DFT results

C$_{3}$N$_{3}$Si$_{2}$Ti$_{8}$ (#164), substitutional Zr impurity at the Ti site (next to 6 N), 12.5% Zr-doped by HSE12s => electronic DOS in a window of about ±0.4 eV centered on the Fermi energy 0.244 states/eV per atom
Ge$_{4}$Ni$_{3}$TiY$_{2}$ (#115), substitutional Pd impurity at the Ni site (8-fold site), on 1 of 12 sublattice sites by DFT (r2SCAN) => electronic DOS in a window of about ±0.4 eV centered on the Fermi energy 0.458 states/eV per atom
CuPtSn$_{2}$Zn$_{3}$ (#194), substitutional Pb impurity at the Sn site, on 1 of 12 sublattice sites by DFT-PBEsol => electronic DOS in a window of about ±0.4 eV centered on the Fermi energy 0.271 states/eV per atom
CoTe (#129), substitutional Fe impurity at the Co site, on 1 of 16 sublattice sites by rVV10 => electronic DOS in a window of about ±0.4 eV centered on the Fermi energy 1.015 states/eV per atom, spin polarisation near the Fermi level 1.08 %, net spin magnetic moment per cell 1.591 Bohr magnetons, largest single-site spin moment (m$_{max}$) 2.028 Bohr magnetons
Mo$_{3}$Se$_{6}$TaTe$_{2}$ (#8) by rVV10 => electronic DOS in a window of about ±0.4 eV centered on the Fermi energy 0.415 states/eV per atom
C$_{2}$GaHf$_{4}$Se (#187), neutral Hf-site vacancy (site 1 of 2), 32 atoms per supercell by DFT-PBEsol => electronic DOS in a window of about ±0.4 eV centered on the Fermi energy 0.300 states/eV per atom
Au$_{4}$PdY (#160) by HLE17 => electronic DOS in a window of about ±0.4 eV centered on the Fermi energy 0.439 states/eV per atom
Ba4La3YTe8 (R-3m), Ca substituting for Ba (site 1 of 2), 1 in 8 by DFT (r2SCAN) => electronic DOS in a window of about ±0.4 eV centered on the Fermi energy 0.525 states/eV per atom
B2 AlNi, substitutional Sb impurity at the Al site, on 1 of 16 sublattice sites by DFT (r2SCAN) => electronic DOS in a window of about ±0.4 eV centered on the Fermi energy 0.400 states/eV per atom
ZrV3Mo2N6 (P3m1), Cr substituting for Mo (site 1 of 2), 25% Cr by DFT (LDA) => electronic DOS in a window of about ±0.4 eV centered on the Fermi energy 0.551 states/eV per atom
Al$_{3}$Au$_{4}$Ca$_{2}$In (#115), neutral native Ca interstitial, 30 atoms per supercell by DFT (r2SCAN) => electronic DOS in a window of about ±0.4 eV centered on the Fermi energy 0.394 states/eV per atom
InZr$_{5}$ (#189), substitutional Pb impurity at the In site, on 1 of 6 sublattice sites by MS-B86bl => electronic DOS in a window of about ±0.4 eV centered on the Fermi energy 1.010 states/eV per atom
PtBiSe (P213), W substituting for Bi, 1 in 8 by hybrid DFT (HSE06) => electronic DOS in a window of about ±0.4 eV centered on the Fermi energy 0.343 states/eV per atom
PdRuZr$_{2}$ (#123), substitutional Co impurity at the Ru site, on 1 of 8 sublattice sites by DFT (r2SCAN) => electronic DOS in a window of about ±0.4 eV centered on the Fermi energy 0.797 states/eV per atom, spin polarisation near the Fermi level 1.22 %, net spin magnetic moment per cell 1.455 Bohr magnetons, largest single-site spin moment (m$_{max}$) 1.692 Bohr magnetons
FePt2Ni (P4/mmm), Cu substituting for Fe, 1 in 8 by BEEF-vdW => electronic DOS in a window of about ±0.4 eV centered on the Fermi energy 0.878 states/eV per atom, spin polarisation near the Fermi level -49.92 %, net spin magnetic moment per cell 34.36 Bohr magnetons, largest single-site spin moment (m$_{max}$) 3.149 Bohr magnetons
LaCo2Pt2Si (Cmmm) by DFT-PBEsol => electronic DOS in a window of about ±0.4 eV centered on the Fermi energy 0.955 states/eV per atom, spin polarisation near the Fermi level -45.58 %, largest single-site spin moment (m$_{max}$) 0.871 Bohr magnetons, enthalpy of mixing ΔH$_{mix}$ from the Cmmm end members LaPt$_{4}$Si and LaCo$_{4}$Si -86.40 meV atom⁻¹